Computed values

compound; case; functional; remark; mean energy of the second-lowest Sc d level in the conduction band (above the valence band edge) [eV]; bottom of the second-lowest Sc d level in the conduction band (above the valence band edge) [eV]; top of the second-lowest Sc d level in the conduction band (above the valence band edge) [eV]; filling of the second-lowest Sc d level in the conduction band [%]; share on Sc of the second-lowest Sc d level in the conduction band [%]
GaAs (F-43m) at a substitutional Sc doping level of 6.9×10²⁰ cm⁻³ (Ga-site dopant fraction x = 3.12%); periodic neutral impurities, r2SCAN lattice of the undoped host, spin-orbit coupling neglected; HSE06 on r2SCAN geometries; not checked against measurements; 2.60; 2.60; 2.60; 0.0; 48